tetragonal NbV4Si3 (I4/mcm), +3.6% biaxial strain in the (001) plane by DFT-r2SCAN → lattice constant a 9.839 Å, lattice constant c 4.717 Å, density 5.541 g/cm³, mean distance to the nearest neighbour 2.504 Å, shortest distance from V to its first shell of neighbours 2.552 Å, longest distance from V to its first shell of neighbours 3.200 Å